Simulation summary

At the r²SCAN+rVV10 level, non-crystalline Zn0.67In0.33O1.165 (remark: a learned potential made the glass; this method failed its lab check; its conductivities tend to be low) shows a κAF at 100 K of 0.468 W/mK, a κAF at 150 K of 0.599 W/mK, a κAF at 200 K of 0.687 W/mK, a κAF at 250 K of 0.746 W/mK, a κAF at 400 K of 0.833 W/mK and a κAF at 500 K of 0.858 W/mK.

According to r²SCAN+rVV10, non-crystalline Ta0.52Nb0.41Ge0.07O2.465 (remark: a learned potential made the glass; this method failed its lab check; its conductivities tend to be low) has a κAF at 100 K of 0.359 W/mK, a κAF at 150 K of 0.479 W/mK, a κAF at 200 K of 0.562 W/mK, a κAF at 250 K of 0.623 W/mK, a κAF at 400 K of 0.727 W/mK and a κAF at 500 K of 0.762 W/mK.

According to r²SCAN+rVV10, non-crystalline Ge39Se54Te7 (remark: a learned potential made the glass; this method failed its lab check; its conductivities tend to be low) has a κAF at 100 K of 0.140 W/mK, a κAF at 150 K of 0.149 W/mK, a κAF at 200 K of 0.153 W/mK, a κAF at 250 K of 0.156 W/mK, a κAF at 400 K of 0.158 W/mK and a κAF at 500 K of 0.159 W/mK.

According to r²SCAN+rVV10, amorphous Nb50Ta50 oxide (remark: a learned potential made the glass; this method failed its lab check; its conductivities tend to be low) has a κAF at 100 K of 0.368 W/mK, a κAF at 150 K of 0.499 W/mK, a κAF at 200 K of 0.590 W/mK, a κAF at 250 K of 0.655 W/mK, a κAF at 400 K of 0.765 W/mK and a κAF at 500 K of 0.801 W/mK.